Simulation summary

one oxygen atom introduced into the amorphous Ir45Ta55 structure, averaged over structural models
functional: r2SCAN on a learned potential's geometries
remark: a learned potential made the glass
mean hop length along the easiest endless path: 1.5 Å

one nitrogen atom introduced into the amorphous Ta36Si14N50 structure, averaged over structural models
functional: r2SCAN on a learned potential's geometries
remark: exchange with the host's own atoms wasn't searched, and may be easier; a learned potential made the glass
mean hop length along the easiest endless path: 1.3 Å

one oxygen atom introduced into the amorphous TaC structure, averaged over structural models
functional: r2SCAN on a learned potential's geometries
remark: a learned potential made the glass
mean hop length along the easiest endless path: 1.4 Å

one oxygen atom introduced into the amorphous Mo2C structure, averaged over structural models
functional: r2SCAN on a learned potential's geometries
remark: a learned potential made the glass
mean hop length along the easiest endless path: 1.3 Å

an extra O atom in amorphous W2C, mean over cells
functional: r2SCAN on a learned potential's geometries
remark: an unconverged hop may be higher; a learned potential made the glass
mean hop length along the easiest endless path: 1.4 Å

an extra Cl atom in amorphous Ru50Ta50, mean over cells
functional: r2SCAN on a learned potential's geometries
remark: an unconverged hop may be higher; a learned potential made the glass
mean hop length along the easiest endless path: 1.5 Å

one chlorine atom introduced into the amorphous Ta2N structure, averaged over structural models
functional: r2SCAN on a learned potential's geometries
remark: an unconverged hop may be higher; a learned potential made the glass
mean hop length along the easiest endless path: 1.3 Å

one nitrogen atom introduced into the amorphous Ru50Ta50 structure, averaged over structural models
functional: r2SCAN on a learned potential's geometries
remark: a learned potential made the glass
mean hop length along the easiest endless path: 1.5 Å